Within PBEsol on HSE06 geometries, an Al–La defect pair (Al_Zr–La_Zr) in monoclinic ZrO₂ in #14 (charge -1, spin 1/2, about C1 symmetry, nucleus: Zr with 7 O at 2.02 to 2.34 Å, 3.62 Å from the atom with the most spin) (remark: this charge is never the stable one) is found to have a CQ(⁹¹Zr) of -28.4 MHz and a local spin population from Voronoi analysis of 0.001 electrons.